{"compound": "Zn3HgSe2Te2", "space_group": "Amm2", "method": "PBEsol", "E_form [eV atom⁻¹]": -0.4}
{"compound": "V3Cr3Ge2", "space_group": "R32", "system": "+1.6% equibiaxial strain in (0001), other strain components zero", "method": "OFR2", "theoretical E_gap [eV]": 0.0}
{"compound": "Ti5Ru7", "space_group": "P-3m1", "method": "SevenNet-l3i5 (machine-learned potential)", "remark": "without LO-TO splitting", "top zone-centre optical mode [cm⁻¹]": 341}
{"compound": "MnPt2Ni8", "space_group": "C2/m", "method": "PBEsol", "cell volume per atom [Å³ per atom]": 11}
{"compound": "NaScTi2O6", "space_group": "R3", "method": "SevenNet-l3i5+D3(BJ) (machine-learned potential)", "remark": "without LO-TO splitting", "top zone-centre optical mode [cm⁻¹]": 780}
{"compound": "Fe4IrCuGe2", "space_group": "P-4m2", "method": "MACE-MPA-0 (machine-learned potential)", "cell volume per atom [Å³ per atom]": 13}
{"compound": "Pb4Mg2Se5Te", "space_group": "P-3m1", "system": "biaxially strained by +1.2% in the (11-20) plane", "method": "PBEsol", "elastic strain energy [meV atom⁻¹]": 2.253, "mean in-plane stress σ_∥ (positive = tensile) [GPa]": 1.112}
{"compound": "LiVSe2", "space_group": "R3m", "method": "PBEsol", "m_e* [mₑ]": 0.91}
{"compound": "PbAgTeF", "space_group": "P4/nmm", "method": "SOGGA", "hole effective mass (harmonic mean over directions) [mₑ]": 0.493, "polycrystalline shear modulus in the Voigt-Reuss-Hill approximation [GPa]": 22.77, "E_Hill [GPa]": 60.83, "elastic stiffness c11 [GPa]": 98.74, "elastic stiffness c12 [GPa]": 50.06}
{"compound": "Ba2TlPCl2", "space_group": "P-6m2", "system": "uniaxially strained by -2.25% along [1-100]", "method": "GW (G0W0@LDA)", "theoretical E_gap [eV]": 1.4}
{"compound": "Y2PtPd3", "space_group": "R-3m", "method": "PBEsol", "elastic stiffness c33 [GPa]": 254.8, "elastic stiffness c44 [GPa]": 54.14, "Poisson's ratio (Voigt–Reuss–Hill average)": 0.328, "longitudinal sound velocity v_l (polycrystalline) [km s⁻¹]": 4.639, "S-wave velocity of the polycrystalline material [km s⁻¹]": 2.349, "elastic Debye temperature θ_D [K]": 298.3}
{"compound": "pyrite platinum dinitride", "system": "biaxially strained by -0.5% in the (111) plane", "method": "LDA", "remark": "doubtful", "m_e* [mₑ]": 0.83}
{"compound": "palladium ditelluride", "space_group": "Pa-3", "method": "r2SCAN", "polycrystalline shear modulus in the Voigt-Reuss-Hill approximation [GPa]": 22.85, "E_Hill [GPa]": 62.38, "elastic stiffness c11 [GPa]": 107.8, "elastic stiffness c12 [GPa]": 61.57, "elastic stiffness c44 [GPa]": 22.67, "Poisson's ratio (Voigt–Reuss–Hill average)": 0.365}
{"compound": "Cu2MnGa", "space_group": "Fm-3m", "system": "spins tetrahedral", "method": "PBEsol", "average nearest-neighbor distance ⟨d_NN⟩ [Å]": 2.533}
{"compound": "C18H10Cl2", "space_group": "P-1", "method": "GW (G0W0@PBE)", "theoretical E_gap [eV]": 2.6}
{"compound": "Sc3Zn2Si4", "space_group": "C2/m", "method": "PBEsol", "D(E) averaged from about 0.2 eV below to about 0.2 eV above E_F [states/eV per atom]": 0.447}
{"compound": "Sc2Mn2Ga2C", "space_group": "C2/m", "method": "LDA", "D(E) averaged from about 0.2 eV below to about 0.2 eV above E_F [states/eV per atom]": 0.615}
{"compound": "In4SiGeS10", "space_group": "P1", "method": "LDA", "theoretical min. direct gap [eV]": 1.640}
{"compound": "Pt4SeS5Te2", "space_group": "P1", "method": "HSE06+D3(BJ)", "theoretical E_gap [eV]": 0.0}
{"compound": "Hf6GaAs2", "space_group": "P3", "method": "SOGGA", "D(E) averaged from about 0.4 eV below to about 0.4 eV above E_F [states/eV per atom]": 0.411}
{"compound": "CrFe3Se4", "space_group": "P-43m", "method": "OFR2", "remark": "doubtful", "cell volume per atom [Å³ per atom]": 21}
{"compound": "Hf2S3Se", "space_group": "Fmm2", "system": "external pressure of 12 GPa", "method": "HSE06+D3(BJ)", "cell volume per atom [Å³ per atom]": 16}
{"compound": "KUF6", "space_group": "R-3", "method": "SevenNet-0 (machine-learned potential)", "bulk modulus B [GPa]": 14}
{"compound": "IrCo5Ni", "space_group": "I4mm", "method": "HSE06", "net magnetic moment μ [μB per atom]": 1.6}
{"compound": "Zr3CrAl3Si2", "space_group": "P-62m", "method": "r2SCAN", "S-wave velocity of the polycrystalline material [km s⁻¹]": 3.947, "elastic Debye temperature θ_D [K]": 507.4}
{"compound": "WMo2Ni", "space_group": "R-3m", "method": "PBEsol", "remark": "without LO-TO splitting", "top zone-centre optical mode [cm⁻¹]": 250}
{"compound": "Mn3Pt12Cu", "space_group": "P4/mmm", "method": "MN15-L", "net magnetic moment μ [μB per atom]": 0.9}
{"compound": "ZrPtS4", "space_group": "P2/m", "system": "biaxially strained by +2% in the (100) plane", "method": "LDA", "m_e* [mₑ]": 0.44}
{"compound": "C10H16N2Se2", "space_group": "P-1", "system": "external pressure of 1 GPa", "method": "PET-OMAD-S+D3(BJ) (machine-learned potential)", "cell volume per atom [Å³ per atom]": 9}
{"compound": "HfTa2VS8", "space_group": "P2/m", "method": "HSE06+D3(BJ)", "theoretical E_gap [eV]": 0.0}
{"compound": "Cd2Zn5Te7", "space_group": "R3m", "system": "biaxially strained by +0.5% in the (0001) plane", "method": "PBEsol", "cell volume per atom [Å³ per atom]": 30}
{"compound": "RhCo3O", "space_group": "Pm-3m", "method": "PBEsol+DMFT", "largest screened d-shell local moment in the paramagnetic phase [μ_B]": 1.082, "highest instantaneous on-site magnetic moment of the d electrons [μ_B]": 1.672, "m*/m_band": 3.382}